First-principles data

Calculations on BaEuNi4P4 in C2/m with PET-OMat-S (machine-learned potential) yield a formation energy per atom of -0.8 eV per atom. Calculations on La2ScAlO6 in P4/mmm with PBE yield an atomic volume of 12 Å^3/atom. With LDA, we obtain for Mo2Re2S7Se in P3m1 (+4.5% biaxial strain in the (0001) plane, other dimensions held) a N(E) within ~0.4 eV of E_F of 0.452 states/eV per atom. Calculations on AlCu in P4/nmm with PBEsol yield a N(E) within ~0.2 eV of E_F of 0.372 states/eV per atom and an average band velocity magnitude at E_F of 8.874 10⁵ m/s.